First-principles data

gaseous YMeCl2, name: dichloro(methyl)yttrium by r2SCAN-D4//ωB97X-D3(BJ) (remark: not checked against measurements) → vertical ionization potential 9.20 eV, IE_ad 8.35 eV, electron affinity (vertical) 1.20 eV, AEA 1.30 eV, vertical electron detachment energy of the anion 1.40 eV
β-silicon nitride (space group #176), H interstitial, charge 0, spin 1/2, about C3h symmetry, nucleus: Si with 4 N at 1.73 to 1.74 Å, 3.06 Å from the atom with the most spin, mean of 6 alike by PBEsol on HSE06 geometries (remark: this charge is never the stable one; the isotropic part lacks core polarization) → isotropic HFCC of ²⁹Si -0.33 MHz, A_dip(²⁹Si) (A∥ = A_iso + 2A_dip) -0.63 MHz
amorphous InGaZnO4 of low density (5.24 g/cm³), O atom (bonded to 1 In and 3 Zn; 3.15 Å from the defect) at interstitial H (charge -1; as a hydroxyl; nearest metals Zn at 2.4 Å, Ga at 2.6 Å, In at 2.6 Å, In at 2.7 Å and Ga at 2.9 Å) by HSE06 on r2SCAN geometries (remark: such values missed their lab check; a learned potential made the glass; metals trap two of the electrons, and in HSE06 such forms are almost never as stable as charge +1) → C_Q (e²qQ/h) of ¹⁷O 1.99 MHz
barium-doped HfO2, monoclinic P21/c polymorph, 9.38% cation-site substitution, 4.69% of O sites vacant as compensation, relaxed lattice parameters and positions (zero stress), one Hf29Ba3O61 SQS, no configurational averaging by DFT-HSE06 (remark: not checked against measurements) → orientationally averaged ε_∞ 4.19
the gas-phase dissociative ionization e⁻ + Ru(allyl)Br(CO) → Ru(allyl)(CO) + Br⁺ + 2 e⁻ by r2SCAN-D4//ωB97X-D3(BJ) (remark: not checked against measurements) → thermochemical threshold E_th(0 K) 15.48 eV
bare W(110), reaction [C4H10O3P]* + Mo(PhEt)2 → [C4H10O3P]Mo(PhEt)* + PhEt (Mo(PhEt)2 = bis(ethylbenzene)molybdenum) at a full inhibitor layer of butylphosphonic acid (bound by BuPO3H2 → PC4H10O3* + ½ H2; 5.4 per nm²), less one molecule per cell,, 1.48 nm² cell, gas at 10 Pa by transition-state theory on optB88-vdW//r2SCAN+rVV10 (remark: not checked against measurements; from a constrained structure, not a true saddle; the reference layer relaxed to a lower form; with estimated vibrations) → log10 of the net turnover frequency in s⁻¹ at 150 °C, neglecting competing reactions -30.9, log10 of the net turnover frequency in s⁻¹ at 250 °C, neglecting competing reactions -25.6, log10 of the net turnover frequency in s⁻¹ at 350 °C, neglecting competing reactions -21.9
gas-phase reaction WOBr3 → WOBr2 + Br by optB88-vdW//PBE0-D3(BJ) (remark: not checked against measurements; a ground state's spin is unsure) → reaction enthalpy Δ_rH at T = 298 K 321.0 kJ/mol
Ru at the Σ13 (510)[001] symmetric tilt grain boundary in bcc Mo, substituting for Mo, 3.95 solute atoms per nm² by PBEsol + Landauer transport (remark: the same calculation in r2SCAN missed its lab check on pure metals' clean boundaries; may not be converged) → excess specific resistance relative to the clean boundary 0.092 fΩ m², AR 0.652 fΩ m², mean reflection coefficient for electrons 45.4 %, Landauer conductance per unit area 0.6954 ×10¹⁵ S/m²
Cu_3 supported on α-cristobalite SiO2(101) with Si-CH3 groups at a coverage of 4.9 nm⁻², lowest total energy among the structures sampled, no cluster-surface reaction by DFT-PBEsol (remark: the same calculation in r2SCAN+rVV10 missed its lab check) → energy gain per atom on clustering of isolated adatoms (positive if clustering is favorable) 1.37 eV, detachment energy of one atom to an isolated adatom 1.54 eV, E/atom above the bulk metal 2.36 eV, binding energy per atom relative to free atoms (positive = bound) 1.72 eV
non-polar orthorhombic (Pbcn) HfO2 with Zr on 25% of the cation sites, with the dopants filling adjacent cation planes in turn, normal to the polar phase's b axis, Hf24Zr8O64 cell at its equilibrium lattice parameters by r2SCAN+rVV10 → V per cation 36.58 Å³
Si(100)-(2×1), with one OH and one H on each dimer, and every OH on the same side of the row, band of the Hf-N stretch of N bonded to two C and Hf (mixed with the rock of CH3 bonded to N; 3 modes per cell) at the reacting site after the step O-H* + Hf(NEtMe)4 → O-Hf(NEtMe)3* + HNEtMe, 1.2 nm² cell by r2SCAN+rVV10 (remark: the product may have lower forms) → intensity-weighted band centre (harmonic) 558 cm-1, ω_harm (D in place of H) 489 cm-1
La-doped wurtzite GaN with La on 16.7% of cation sites, (0001) film, in-plane biaxial strain +3%, a single quasi-random Ga40La8N48 configuration by r2SCAN+rVV10 (remark: this method missed its lab check) → high-frequency dielectric constant perpendicular to the c axis 6.45, high-frequency relative permittivity ε_∞ along c 6.32
gaseous Pd(CO)⁺, doublet, cation of: carbonylpalladium by ωB97X-D3(BJ) → ZPE 0.201 eV
STHs (O-O peroxide defect, q = +2) in a-In-Zn-O (In/Zn = 1/2), on atoms within a few Å of an O site at the top of the valence band, originally bonded to Zn at 1.99 Å, In at 2.12 Å, In at 2.41 Å, Zn at 2.49 Å by DFT-r2SCAN (remark: a learned potential made the glass; not checked against measurements, and a related check on crystals missed; a single hole may be bound too weakly; one site in one model; includes a lasting rearrangement of the glass; a lower form of another sort isn't counted) → double donor level (2+/+) below E_c 0.81 eV, double donor level (2+/+) above E_v 0.07 eV
atomic P adsorbed on Si-terminated C54-TiSi2(111) by optB88-vdW//rev-vdW-DF2 (remark: the same calculation in rev-vdW-DF2 missed its lab check) → formation energy referenced to gas-phase PH3 and H2 -0.76 eV
SiH3I_ads → SiH3_ads + I_ads on silicon-terminated NbSi2(10-12) by optB88-vdW//rev-vdW-DF2 (remark: the same calculation in rev-vdW-DF2 missed its lab check; it probably has a faster way to split) → E_a from the adsorbed reactant 0.20 eV, transition-state energy referenced to the vapor-phase reactant -0.33 eV
single manganese adatom on the clean (100) surface of germanium with a p(2×2) buckled-dimer reconstruction, surface reaction allowed by r2SCAN+rVV10 (remark: this method missed its lab check; an atom lies within the surface; it reacts with the surface, and a lower structure may well be missing) → single-atom adsorption strength relative to the gas-phase atom (higher = more strongly bound) 2.76 eV
the aqueous cleavage of the Ge-O bond of GeCl2(OH)-OGeH3 (a cluster model of GeO2) by water, 3 further explicit waters, in pure water, associative path by ωB97M-V/SMD//B3LYP-D4 (remark: this method missed its lab check) → electronic energy of the pre-reaction complex with respect to the separated reactants -34.2 kJ/mol, ΔE_elec of TS1 (Ge-O formation) vs. separated reactants -28.5 kJ/mol, electronic energy change from the separated reactants to the first intermediate (adduct) -37.8 kJ/mol, TS2 electronic energy (H transfer, vs. free reactants) -25.7 kJ/mol, electronic energy of the adduct intermediate IM2 with respect to the separated reactants -35.3 kJ/mol, electronic energy of the third transition state (hydrogen transfer) with respect to the separated reactants -28.3 kJ/mol
nickel monosilicide (space group #62), B interstitial, energetically preferred site, B with 4 Si and 6 Ni neighbors by DFT-r2SCAN → ħω_min of the three B normal modes (frozen host) 47 meV, B vibrational energy ħω (middle of three modes, frozen host lattice) 63 meV, highest B vibrational frequency ħω in the rigid-lattice approximation 66 meV
the reaction SiH4* → SiH3* + H* on Si-terminated Mo5Si3(110) by rev-vdW-DF2 (remark: this method missed its lab check; it probably has a faster way to split; only an estimate, as no saddle converged) → E_a from the adsorbed reactant 0.20 eV, transition-state energy referenced to the vapor-phase reactant -0.92 eV
C on B's site beside a vacancy of N in free-standing monolayer h-BN by DFT-HSE06 (remark: the conduction band edge is a weakly bound state; such values missed their lab check) → double donor level (2+/+) below E_c 6.40 eV, donor ionization energy (+/0) 4.01 eV, acceptor level (0/−) below E_c 0.41 eV
breaking of the silicon–oxygen bond of Si(OH)3-OGe(OH)3, a cluster mimicking the oxide formed from SiGe, by the F⁻ ion in water, 3 additional explicit water molecules, 1 M etchant, associative mechanism by ωB97M-V/SMD//B3LYP-D4 (remark: this method missed its lab check) → effective activation Gibbs energy at 25 °C (maximum rise above the lowest preceding minimum, reactants included) 50.6 kJ/mol, decadic logarithm of the Eyring–Polanyi rate per bond in s⁻¹ at 25 °C with etchant at 1 mol dm⁻³ 3.9, log10 k_Eyring (second order, per bond, k in L mol⁻¹ s⁻¹, dilute limit, 25 °C) 3.9
body-centered cubic tantalum, O_i diffusion, path: the lowest for long-range travel by DFT-r2SCAN → activation energy for migration 1.08 eV
gas-phase dissociative ionization e⁻ + AlH3(NEtMe2) → AlH3⁺ + NEtMe2 + 2 e⁻ by ωB97M-V//ωB97X-D3(BJ) (remark: not checked against measurements) → thermochemical threshold E_th(0 K) 11.71 eV
NbPtSi (space group Pnma), r2SCAN structure, axes b < a < c by DFT-PBEsol → average carrier speed at the Fermi level 3.11 ×10⁵ m/s
neutral Si atom interacting with a neutral Mo atom in vacuum, lowest-lying state found, measured from the free-atom dissociation limit by scalar-relativistic r2SCAN (remark: not checked against measurements) → potential energy of interaction with the atoms 0.2 Å apart 10745.6 eV, potential energy of interaction with the atoms 0.25 Å apart 6584.1 eV, potential energy of interaction with the atoms 0.3 Å apart 4300.5 eV, potential energy of interaction with the atoms 0.35 Å apart 2974.6 eV, potential energy of interaction with the atoms 0.4 Å apart 2144.5 eV, potential energy of interaction with the atoms 0.45 Å apart 1552.5 eV
neutral B atom interacting with a neutral Lu atom in vacuum, lowest-lying state found, measured from the free-atom dissociation limit by scalar-relativistic PBE0 (remark: not checked against measurements) → potential energy of interaction with the atoms 0.15 Å apart 10519.3 eV, potential energy of interaction with the atoms 0.2 Å apart 5796.5 eV, potential energy of interaction with the atoms 0.25 Å apart 3506.8 eV, potential energy of interaction with the atoms 0.3 Å apart 2277.9 eV, potential energy of interaction with the atoms 0.35 Å apart 1544.1 eV, potential energy of interaction with the atoms 0.4 Å apart 1072.8 eV
gallium antimonide, F on the Sb site, neutral, F relaxed off-center, resembling a vacancy-interstitial pair by DFT-r2SCAN → fluorine–gallium separation (2 closest Ga atoms neighbouring F or its initial position) 2.04 angstrom, spring constant for stretching between fluorine and each of the 2 closest gallium atoms adjacent to it or to its initial position 1.9 eV/Å², F–Ga distance (3rd to 4th nearest Ga among the neighbors of F and of its initial site) 3.23 angstrom, F–Ga stretching force constant for the 3rd to 4th nearest Ga among the neighbors of F and of its initial site 0.0 eV/Å²
dissociation of adsorbed cyclo[CH(SiI)CHCHCHCH] into adsorbed Cp and SiI on the Si-terminated (10-11) surface of hexagonal MoSi2 by RPBE//rev-vdW-DF2 (remark: the surface itself rearranges) → E_a from the adsorbed reactant 0.93 eV
a-InGaZnO (In:Ga:Zn = 2:1:2), O atom (bonded to 2 In and 1 Zn; to 2 In and 2 Zn without the defect; 3.78 Å from the defect) at interstitial H (charge +1; as a hydroxyl; nearest metals Zn at 2.5 Å, Zn at 2.5 Å, Zn at 2.5 Å, In at 2.6 Å and In at 2.7 Å) by DFT-r2SCAN (remark: not checked against measurements; a learned potential made the glass; the structure isn't a minimum in HSE06; without the cell's charged background, about 0.2 eV higher per unit of positive charge; with the core hole its sign may differ) → O 1s binding energy shift in the initial-state approximation, relative to the O mean in the pristine film -0.47 eV, O 1s binding energy shift in the initial-state approximation, relative to the same atom without the defect -0.63 eV
a free-standing (0001) film of 4 cation layers cut from hexagonal (P-3m1) La2O3, indexed on a 3.9 × 3.9 × 6.1 Å cell, bare by r2SCAN+rVV10 (remark: the same calculation in HSE06 missed its lab check; the k-mesh can miss a band edge) → average bulk-referenced IP of the two surfaces 5.67 eV
gaseous InCl2(OtBu), name: (tert-butoxo)dichloroindium by ωB97M-V//ωB97X-D3(BJ) → In 5s weight in the excess-electron MO of the relaxed anion 38 %, In 5p weight in the excess-electron MO of the relaxed anion 26 %, Cl 3p weight in the excess-electron MO of the relaxed anion 21 %, O 2p weight in the excess-electron MO of the relaxed anion 6 %, portion of the geometry-optimised anion's extra-electron orbital falling outside the shells occupied in the free atoms 6 %, RMS radius of the excess-electron orbital in the relaxed anion 2.1 angstrom